DFT results

interstitial hydrogen in amorphous gallium zinc oxide (Ga:Zn = 1:1), sample #4, 162 atoms by DD-PBE0 (remark: a learned potential made the glass; not checked against measurements) → E_CBM − ε(+1/-1) for the lowest-energy site at each q (hydride only at q = -1) 0.26 eV, energy separation EC − ET for the +1/-1 transition between the lowest-energy sites of the two charge states 0.26 eV
tricarbonyl(1,3-cyclohexadiene)ruthenium adsorbed on amorphous Si3N4 with 4.3 NH2 and 4.3 NH per nm², coverage 0.86 per nm², intact by r2SCAN+rVV10 (remark: one small patch, and a learned potential made the glass; the surface is metastable, as it has a lower form) → shortest nonbonded Ru···H distance between adsorbate Ru and surface H 3.12 Å
gas-phase reaction Mo(MeCp)(CO)2(NO) + NH3 → Mo(NH2)(CO)2(NO) + MeCpH by CCSD(T)//PBE0-D3(BJ) (remark: not checked against measurements) → ΔH_rxn at 298 K 216.9 kJ mol⁻¹
hydroxylated monoclinic HfO2(-111) surface (2.3 terminal OH/nm², 2.3 bridging OH/nm²), Si atom (bonded to 2 H and Si, and to O of the surface) of intact adsorbed Si2H6, at a coverage of 0.76/nm² by r2SCAN on r2SCAN+rVV10 geometries → initial-state Bader charge of Si (no core hole) 2.07 e, Bader atomic charge q(Si) in the core-hole final state, hole charge counted 1.21 e, Bader electrons gained by the adsorbate upon core-hole creation (overestimates the charge transfer) 0.59
tetragonal (P42/nmc) HfO2 with Sb on 18.8% of the cation sites and compensating vacancies on 4.69% of the O sites, stress-free, one quasi-random Hf26Sb6O61 cell by r2SCAN+rVV10 (remark: the tetragonal cell is distorted, and is tetragonal only on average) → cell volume per cation 34.07 Å³
[La(NH2OH)(H2O)7]³⁺ complex in water, dodecahedral, singlet, ligand bound by 1 O on N, protonated at amine N; ligand, in any protonation state: hydroxylamine by ωB97M-V/SMD//B3LYP-D4 with no outer waters → energy of the highest occupied molecular orbital -10.580 eV, LUMO energy (may be a diffuse state) 0.210 eV, gas-to-solution transfer energy (continuum solvent model) -1787.2 kJ mol⁻¹, dipole moment relative to the centre of mass 8.93 D
reaction C2H6* → 2 CH3* on Si-terminated ZrSi2(021) (axes c < a < b) by harmonic transition-state theory on RPBE//rev-vdW-DF2 (remark: the reactant is unbound in this method, so this means little) → log₁₀ of the forward rate constant kf (s⁻¹) at 200 °C -11.6, log₁₀ of the forward rate constant kf (s⁻¹) at 300 °C -7.4, log₁₀ of the forward rate constant kf (s⁻¹) at 400 °C -4.4
Al(C2H5)3* + TiBr4* -> Al(C2H5)3Br* + TiBr3* on γ-TiAl(110) with Al termination by RPBE//rev-vdW-DF2 (remark: the saddle is only one stage's, and another may be higher; DFT didn't follow the whole path) → activation energy relative to the separately adsorbed reactants 0.38 eV
indium nitride, magnesium at an interstitial site (Mg_i), chemical potentials referenced to the elemental phases by HSE (remark: an unsure finite-size correction; a lower state may be missing; not checked against measurements) → defect formation energy E^f for a mid-gap Fermi level -1.00 eV, defect charge state q (EF at midgap) 2 e, defect formation energy at the valence band maximum (q = +2) -1.68 eV
tantalum (No. 229), suspended (110)-oriented film, 1.87 nm in thickness,, 8 ML, T = 300 K, I ∥ [1-1-1] by RPBE on rescaled r2SCAN geometries (remark: not checked against measurements) → G_ball/W 32.2 G₀/nm, ballistic Landauer conductance per cross-sectional area G/A 1.32 ×10¹⁵ S/m², ballistic conductance per area normalized to the bulk value 0.783, (σ/τ)/(σ/τ)_bulk at equal constant τ 0.613
conversion of adsorbed CHCCHCHCHCHO and adsorbed oxygen into adsorbed CHCCHCCHCHO and adsorbed OH on Ru(0001) by r2SCAN+rVV10//rev-vdW-DF2 (remark: the same calculation in rev-vdW-DF2 missed its lab check) → activation energy relative to the separately adsorbed reactants 1.64 eV
intermediate minimum on the potential energy surface for the gas-phase ligand exchange GaF3 + Al(CH3)2Cl → GaClF2 + Al(CH3)2F, singlet, both breaking and forming bonds present by ωB97X-D3(BJ) → Ga–F distance (bond broken in the reaction) 1.91 Å, MBO(Ga–F) for the bond broken during the reaction 0.52, Al–Cl distance (bond broken in the reaction) 2.39 Å, MBO(Al–Cl) for the bond broken during the reaction 0.53, d(Ga–Cl) for the bond formed by the reaction 2.24 Å, Mayer bond order of the Ga–Cl bond formed in the reaction 0.72
the aqueous cleavage of the Si-N bond of Si(OH)3-NHBH2 (a cluster model of SiBN) by HF with H3O⁺, 3 further explicit waters, etchant at 1 mol/L, its parts already together, associative path by PBE0-D3(BJ)/SMD//B3LYP-D4 (remark: this method missed its lab check; in ωB97M-V/SMD it lies below a neighboring minimum, so is no barrier from that side) → free energy of the H-transfer transition state TS3 relative to the isolated reactants at 25 °C 55.5 kJ mol⁻¹, ΔG_TS4 relative to the sum of the isolated reactants (Si-N scission, T = 25 °C) 25.6 kJ mol⁻¹
TiSi (Pnma), B migration by the interstitial mechanism, in the fastest direction, along [010] by RPBE + harmonic transition-state theory on rescaled r2SCAN geometries and vibrations (remark: not checked against measurements; most of the impurity would be trapped at vacancies, so a measured diffusivity would be lower) → log10 of the diffusion coefficient in m²/s at 100 °C -29.0, log10 of the diffusion coefficient in m²/s at 400 °C -19.0, log10 of the diffusion coefficient in m²/s at 800 °C -14.3, activation energy for diffusion from the Arrhenius slope at 400 °C 1.68 eV, log10 of the diffusion pre-exponential factor D0 (m²/s) at 400 °C -6.4
polar orthorhombic (Pca21) HfO2 with Ce on 6.25% of the cation sites, (001) film, +2% biaxial strain, Hf30Ce2O64 SQS cell, homogeneous polarization switching via Pbcm with O crossing the cation planes by GGA-PBEsol (remark: not checked against measurements) → energy barrier for polarization reversal 169.6 meV per formula unit, E_reversed − E_initial (dopants fixed in place) -0.1 meV per formula unit, Ps = ΔP/2 along the c axis 71.7 μC/cm2
gallium phosphide, hydrogen at an interstitial site (H_i), charge -1, atom: Ga with 1 H at 1.73 Å and 4 P at 2.35 to 2.68 Å, 1.7 Å from the defect by HSE06 ΔSCF on r2SCAN geometries (remark: such values missed their lab check, which had only other elements) → Ga 2p core-level shift relative to the perfect crystal -0.79 eV
(32-52) TB in h.c.p. Hf by GGA-PBEsol (remark: the same calculation in r2SCAN missed its lab check; a lower structure may exist; may depend on the cell's size; the boundary is a wide layer) → grain-boundary energy, γGB 0.844 J/m^2
InGaZnO4 with an amorphous structure, Zn atom (bonded to 4 O; to 5 O without the defect; 2.35 Å from the defect) at an O vacancy holding one H (charge -1; as H on metal; the missing O was bonded to 1 In and 2 Zn; nearest metals Zn at 1.9 Å, In at 2.2 Å, Zn at 2.4 Å, Ga at 3.0 Å and Zn at 3.5 Å) by r²SCAN (remark: not checked against measurements; a learned potential made the glass; metals trap two of the electrons, and in HSE06 such forms are almost never as stable as charge +1; without the cell's charged background, about 0.2 eV higher per unit of positive charge; with the core hole its sign may differ) → Zn 1s binding energy shift without final-state effects, relative to the Zn average in the defect-free film 0.33 eV, Zn 1s binding energy shift in the initial-state approximation, relative to the same atom without the defect 0.36 eV
Rh (Fm-3m), free-standing 0.66 nm thick (111) film, 3 atomic layers, with 8 O atoms/nm² adsorbed in an ordered layer on the top face by r²SCAN (remark: magnetic here, unlike the bulk, perhaps spuriously; functionals differ widely on its moments) → largest local magnetic moment on any atom 0.87 μB, minimum local magnetic moment (negative if antiparallel to the largest) 0.00 μB, Σμ_i over all atoms in the 7-atom cell 3.13 μB
polar orthorhombic (Pca21) ZrO2 with Y on 6.25% of the cation sites and compensating vacancies on 1.56% of the O sites, (111) film at +1% biaxial strain, one quasi-random Zr30Y2O63 cell, uniform polarization reversal through the tetragonal structure by r²SCAN (remark: the same calculation in r2SCAN+rVV10 missed its lab check; real films switch at far lower fields) → intrinsic coercive field from the maximum slope of the switching path, forward 6.6 MV/cm, theoretical intrinsic coercivity from the steepest slope of the polarization-reversal path, backward 5.1 MV/cm
Li1 Mg1 Pd1 Sb1 (No. 216), r2SCAN-relaxed structure by HSE (remark: the lattice has imaginary phonons at 295 K in one or more functionals) → ρ₀ × λ, isotropic constant electron mean free path 65.8 ×10⁻¹⁶ Ω m²
wurtzite GaN (P63mc), Ga on N's site, charge -2, atom: Ga with 4 Ga at 2.18 Å, part of the defect by r²SCAN → ground-state partial charge on gallium from Bader analysis -0.58 e, Ga Bader charge variation ΔQ with respect to the perfect lattice -2.19 e
fcc Cu(111) / D513 Pd2Al3(11-20) junction, layers listed bottom to top, 20:3 commensurate supercell, up to 1.1% strain, close-packed directions misaligned by 13° between successive crystals by LAK + Landauer transport (remark: the same calculation in r2SCAN missed its lab check on sharp joins of pure metals; an idealized interface) → specific resistance 0.698 fΩ m², mean electron reflection probability for incidence from the lower Cu 56.7 %, mean electron reflection probability, upper Pd2Al3 side 10.4 %, Landauer–Büttiker conductance per unit area 0.4802 ×10¹⁵ S/m²
a-In–Ga–Zn–O with cation ratio In:Ga:Zn = 10:1:1, O atom (neighbours In at 2.05 Å (which has 4 O), In at 2.05 Å (5 O), In at 2.07 Å (5 O)), pristine structure from quench run 3, 1 eV line broadening, absolute energy scale set by the measured peak of ZnO by r2SCAN with half a core hole (remark: not checked against measurements; a learned potential made the glass) → cross section at the 1st of 3 maxima in the O K-edge NEXAFS spectrum 0.80 Mb, O K-edge XANES peak height (absolute cross section, 2nd of 3 peaks) 0.94 Mb, σ_abs at the 3rd of 3 O K-edge peaks 0.95 Mb
an O vacancy near the interface of amorphous SiO2 on amorphous InGaZnO4 (model 2), 2.3 Å into the amorphous InGaZnO4 from interface 1 by HISS (remark: one site in one model; one charge is only metastable; the glass itself may hold the carrier; the defect moves or rebonds away from this site; includes a wider rearrangement of the stack; an unsure charge correction; a lower structure may be missing; the same calculation in HSE06 missed its lab check) → +2/0 trap level above the valence band edge of amorphous InGaZnO4 3.95 eV
SiH(NMe2)3 adsorbed on dried amorphous SiO2, with strained, exposed Si and 1.4 free OH per nm², coverage 0.69 per nm², intact by r2SCAN+rVV10 (remark: this method missed its lab check; one small patch, and a learned potential made the glass; the surface is metastable, as it has a lower form; at best metastable, as a reacted form is lower in r2SCAN+rVV10) → adsorption energy E_ads (negative = exothermic) -1.73 eV
a-In–Ga–Zn–O with cation ratio In:Ga:Zn = 1:3:2, O atom (bonded to 1 In, 1 Ga and 1 Zn; 3.29 Å from the defect) at an O vacancy holding one H (charge -1; as H on metal; the missing O was bonded to 2 In and 1 Ga; nearest metals In at 1.4 Å, In at 1.8 Å, Ga at 2.3 Å, Zn at 3.4 Å and Zn at 3.4 Å) by r²SCAN (remark: such values missed their lab check; a learned potential made the glass; metals trap two of the electrons, and in HSE06 such forms are almost never as stable as charge +1) → nuclear quadrupole coupling constant C_Q of ¹⁷O 4.45 MHz, electric field gradient asymmetry parameter 0.70
polar orthorhombic (Pca21) HfO2 with Y on 6.25% of the cation sites and Ta on 6.25% of the cation sites, (001) film at -2% biaxial strain, one quasi-random Hf28Y2Ta2O64 cell by r2SCAN+rVV10 (remark: not checked against measurements) → a lattice parameter 5.134 Å, cell length b 4.929 Å, cell parameter c 5.125 Å
gas-phase dissociation Zn(NEt2) → Zn + NEt2 by PBE0-D3(BJ)//ωB97X-D3(BJ) (remark: not checked against measurements) → 0 K bond dissociation energy 0.42 eV
gallium arsenide (No. 216), slip by 1/2[1-10] on the (111) plane, shuffle-type slip, 10×10²⁰ e⁻/cm³ of free carriers by r²SCAN (remark: not checked against measurements) → unstable stacking-fault energy, relaxed only along the normal 1009 mJ/m², fractional slip displacement at the energy maximum, relaxed only along the plane normal 0.5, maximum restoring stress, relaxation along the plane normal only 7.96 GPa
amorphous Al2O3 with 7.2 OH per nm², carrying the product of MoF6 → MoF5* + F* (with one of the surface's O pulled off it and onto the Mo in the product's settled form, so that the unit has no bond to the surface), reaction MoOF5* + H2 → MoHOF4* + HF, 1.11 nm² cell, gas at 10 Pa by transition-state theory on optB88-vdW//r2SCAN+rVV10 (remark: not checked against measurements; one patch of a glass that a learned potential made; the precursor's own reaction is doubtful; the slab has a lower form) → log10 of the net turnover frequency in s⁻¹ at 150 °C, neglecting competing reactions -17.3, log10 of the net turnover frequency in s⁻¹ at 250 °C, neglecting competing reactions -13.5, log10 of the net turnover frequency in s⁻¹ at 350 °C, neglecting competing reactions -11.0, log10 of the net turnover frequency in s⁻¹ at 450 °C, neglecting competing reactions -9.1
RuAl (Pm-3m), free-standing 2.95 nm thick (110) film, 14 atomic layers, with 7.9 O atoms/nm² adsorbed in an ordered layer on the top face by r²SCAN (remark: this method missed its lab check on elements' work functions; magnetic here, unlike the bulk, perhaps spuriously) → (Φ_top + Φ_bottom)/2 5.29 eV